DFT results

According to HSE06, the (010) surface plane of In2B2As3Sb in Cm (5.6 Å thick film) (remark: doubtful: it includes the strain energy of another functional's geometry) has a surface energy of 0.46 J/m2. At the r2SCAN level, the (100) surface of CePdAl3 in I4mm (4.3 Å film) shows a surface energy of 1.47 J/m2. According to PBEsol, the (100) surface plane of orthorhombic YNiO3 (5.5 Å thick film) has a surface energy of 1.33 J/m2. At the SevenNet-0 (machine-learned potential) level, the (11-20) surface plane of Ta4Mo3 in R3m (4.5 Å thick film) shows a surface energy of 2.35 J/m2. At the WC level, the (11-20) surface plane of MgCd2Se2Te in P3m1 (4.4 Å thick film) (remark: doubtful: it includes the strain energy of another functional's geometry) shows a surface energy of 0.32 J/m2. At the MS1 level, the (001) surface plane of CrPd4 in I4/m (7.7 Å thick film) (remark: not the ground state; doubtful: it includes the strain energy of another functional's geometry) shows a surface energy of 1.74 J/m2. At the SG4 level, the (100) surface plane of YCo2Ge2 in P4/nmm (8.0 Å thick film) shows a surface energy of 1.71 J/m2. At the EAM (force field) level, the (110) surface plane of Fe2Pd3Au in P4/mmm (5.8 Å thick film) shows a surface energy of 1.55 J/m2. According to optB88-vdW, the (010) surface plane of MgCd2Hg2Te5 in Imm2 (4.6 Å thick film) (remark: doubtful: it includes the strain energy of another functional's geometry) has a surface energy of 0.31 J/m2. According to HSE06, the (100) surface of V7Ge in I4/mmm (8.4 Å film) (remark: doubtful: it includes the strain energy of another functional's geometry) has a surface energy of 2.60 J/m2. According to PET-OMat-S (machine-learned potential), the (110) surface of β-TaNO in P21/c (10.5 Å film) has a surface energy of 1.61 J/m2. According to r2SCAN+SOC, the (10-10) surface plane of PdPtGe in P63mc (3.5 Å thick film) (remark: doubtful: it includes the strain energy of another functional's geometry) has a surface energy of 1.51 J/m2. At the SevenNet-0 (machine-learned potential) level, the (11-20) surface plane of RbCoBiCl6 in P312 (10.0 Å thick film) shows a surface energy of 0.13 J/m2. At the MACE-MPA-0 (machine-learned potential) level, the (110) surface plane of Fe2IrAl3 in P4/mmm (8.2 Å thick film) shows a surface energy of 1.79 J/m2. According to MACE-MPA-0 (machine-learned potential), the (100) surface plane of U2Fe2Sn in P4/mbm (10.8 Å thick film) has a surface energy of 1.36 J/m2. At the optB88-vdW level, the (010) surface of Al2B2N3As in Cm (4.0 Å film) (remark: doubtful: it includes the strain energy of another functional's geometry) shows a surface energy of 1.14 J/m2. According to MACE-MPA-0 (machine-learned potential), the (100) surface plane of Ti2Ni2CuAl5 in P4/mbm (8.7 Å thick film) has a surface energy of 1.82 J/m2. According to PBEsol, the (110) surface plane of RhPdZnGa in F-43m (12.7 Å thick film) has a surface energy of 1.43 J/m2. According to MACE-MPA-0 (machine-learned potential), the (001) surface of AuAgIn in P4/nmm (8.7 Å film) has a surface energy of 0.75 J/m2. According to PET-OMat-S (machine-learned potential), the (100) surface plane of ScRuPtSn in I-4m2 (10.7 Å thick film) has a surface energy of 1.41 J/m2. According to optB88-vdW, the (010) surface plane of NaNiO2 in Pmmn (9.0 Å thick film) (remark: doubtful: it includes the strain energy of another functional's geometry) has a surface energy of 0.47 J/m2. At the HSE06 level, the (101) surface plane of Ta4CoP in P4/mcc (7.7 Å thick film) (remark: doubtful: it includes the strain energy of another functional's geometry) shows a surface energy of 2.78 J/m2. At the MACE-MPA-0 (machine-learned potential) level, the (001) surface plane of Sc6FeZn5 in Immm (6.9 Å thick film) shows a surface energy of 1.20 J/m2. According to r2SCAN, the (010) surface plane of LiSbS in P21/m (19.6 Å thick film) (remark: doubtful: the cells may differ in a second way, such as a distortion that only some of them made, so their differences needn't come from the stated change) has a surface energy of 0.45 J/m2. According to r2SCAN+D3(BJ), the (11-20) surface plane of MgLuAlO4 in R3m (6.7 Å thick film) has a surface energy of 1.48 J/m2. According to r2SCAN, the (100) surface plane of HgZn4Te5 in I-4m2 (4.4 Å thick film) has a surface energy of 0.22 J/m2. According to TM, the (110) surface of Ir2ZnGa in P4/mmm (6.4 Å film) (remark: doubtful: it includes the strain energy of another functional's geometry) has a surface energy of 2.34 J/m2. At the MACE-MPA-0 (machine-learned potential) level, the (010) surface plane of CoNi2Te2 in Ibam (20.7 Å thick film) shows a surface energy of 0.16 J/m2. At the PET-OMAD-S (machine-learned potential) level, the (311) surface plane of Pd3Cu in Pm-3m (11.5 Å thick film) shows a surface energy of 1.81 J/m2. At the HISS+SOC level, the (110) surface of Ti2Ni2AlBi in I-42d (8.3 Å film) (remark: doubtful: it includes the strain energy of another functional's geometry) shows a surface energy of 1.85 J/m2. At the HISS level, the (001) surface plane of FeAu4 in I4/mmm (9.9 Å thick film) (remark: doubtful: it includes the strain energy of another functional's geometry) shows a surface energy of 0.93 J/m2. At the optPBE-vdW level, the (110) surface plane of Ag4CuIn in P4/mmm (6.3 Å thick film) (remark: doubtful: it includes the strain energy of another functional's geometry) shows a surface energy of 0.85 J/m2.